First-principles data

1. monoclinic TaNbVN3 (Pm, monoclinic): GGA-PBE E_form -1.12 eV atom⁻¹